Q: What does r2SCAN give for ZrNb2C2 (Immm)?
A: The cell volume per atom is 14.2 A^3/atom.

Task: estimate the r2SCAN result for the point defect B_{i}^{×} in Ti3Rh2In3 (P-62m) (pure-element reservoirs, 24-atom supercell).
Answer: formation energy E_f 0.84 eV